Simulation summary

tetragonal TiCs3Br7 in P4/mbm, #127; r²SCAN+rVV10; mean Bader charge (Cs): 0.86 e; mean Bader charge (Ti): 1.95 e; mean Bader charge (Br): -0.65 e